DFT results

At the r2SCAN+rVV10 level, SrAs₂ (space group P2₁/m) shows an imaginary part of the interband dielectric function at 3 eV of 11 and an imaginary part of the interband dielectric function at 5 eV of 9.8.
According to DFT-r2SCAN, YbPtZn (space group Pnma) has an imaginary part of the interband dielectric function at 0.5 eV of 80, an imaginary part of the interband dielectric function at 0.75 eV of 76, an imaginary part of the interband dielectric function at 1 eV of 37, an imaginary part of the interband dielectric function at 1.25 eV of 26, an imaginary part of the interband dielectric function at 1.5 eV of 24 and an imaginary part of the interband dielectric function at 2 eV of 17.